Computed values

Calculations on tetragonal MnCoPd3Ni3 in P-4m2 (-3% biaxial strain in the (001) plane, other dimensions held) with PBE yield an average distance from each atom to its closest neighbor of 2.530 Å, a minimum first-shell distance around Pd of 2.538 Å and a distance from palladium to the furthest atom in its first coordination sphere of 2.710 Å.

Calculations on SnSiO4 in C2 (-1.2% biaxial strain in the (010) plane) with PBE yield a volume of 18.1 Å³/atom.

Calculations on orthorhombic MnNiGe in Pnma (+3.6% uniaxial strain along [010]) with PET-OMat-S (machine-learned potential) yield a strain energy of 4.398 meV per atom and a longitudinal stress in uniaxial tension (+) or compression (−) of 3.080 GPa.

With LDA, we obtain for trigonal ordered GaAs0.875P0.125 in P3m1 (-1.6% biaxial strain in the (0001) plane) a computed Eg^dir of 0.698 eV.

Calculations on monoclinic Ge6SSe2Te3 in C2 with MACE-MPA-0 (machine-learned potential) yield a volume of 25.5 Å³/atom.

Calculations on rocksalt AgF in Fm-3m with LDA yield a Fermi-surface average of vF of 2.224 10⁵ m/s.

With LDA, we obtain for trigonal LiSbCl2I2 in P3m1 (at 3 GPa) a DOS near EF (about ±0.2 eV) of 0.585 states/eV per atom.

With WC, we obtain for GeSb2Te4 in R-3m (-0.5% biaxial strain in the (0001) plane) a strain energy of 0.290 meV per atom and a direction-averaged in-plane stress σip (positive for tension) of -0.379 GPa.